DFT results

LAK on r2SCAN geometries run on InGaZnO4 in a low-density amorphous state at 5.24 g/cm³, In atom (bonded to 6 O at 2.07 to 2.65 Å), no defects, quench #6 (remark: such values missed their lab check, which had only other elements; a learned potential made the glass) finished: nuclear quadrupole interaction constant C_Q(¹¹⁵In) = 294 MHz